{"formula": "InCdBr₃", "sg": "Pnma, orthorhombic", "case": "Te dopant on a Br site (Te_Br) (2-fold site), 1 in 24", "xc": "DFT-PBEsol", "substitution energy [eV]": 1.92}
{"formula": "Ti2Ru3RhAl2", "sg": "Pmm2", "case": "neutral Ru vacancy (next to 2 Al and 6 Ti), 32-atom cell", "xc": "DFT-r2SCAN", "mean outward shift of the defect site's first shell of neighbours [Å]": -0.045, "largest shift of a host atom [Å]": 0.059}
{"formula": "RbLaTl₂I₆", "sg": "R3, rhombohedral", "case": "neutral La antisite on the Tl site (La_Tl) (site 1 of 2), 30-atom cell", "xc": "DFT-HSE06", "calculated widest gap near the Fermi level [eV]": 2.615, "calculated gap between filled and empty levels [eV]": 0.817, "net spin moment of the cell [μB]": 2, "largest spin moment on one atom [μB]": 0.503}
{"formula": "parkerite-type Ni₃Bi₂Se₂", "case": "neutral Se antisite on the Bi site (Se_Bi) (site 1 of 2), 28-atom cell, from the pure elements", "xc": "DFT-HSE06", "remark": "doubtful: it includes the strain energy of another functional's geometry", "formation energy [eV]": 0.59}
{"formula": "In₇GaAsSb₇", "sg": "P1, triclinic", "case": "neutral In monovacancy (V_In) (site 1 of 7), 48-atom cell", "xc": "PBEsol0", "remark": "doubtful", "net spin moment of the cell [μB]": 0.500, "largest spin moment on one atom [μB]": 0.058}
{"formula": "ZnSiSb₂", "sg": "I4̄2d, tetragonal", "xc": "r2SCAN+D4", "calculated band gap [eV]": 0.85}
{"formula": "Hf₃Au₅", "sg": "P4/mmm, tetragonal", "case": "neutral Au monovacancy (V_Au) (site 3 of 3), 32-atom cell", "xc": "r2SCAN+SOC", "density of states within about 0.4 eV of the Fermi level [states/eV per atom]": 0.494}
{"formula": "AuF₂", "sg": "Cmce, orthorhombic", "case": "2D sheet, 4 layers", "xc": "r2SCAN+D4", "work function [eV]": 6.25}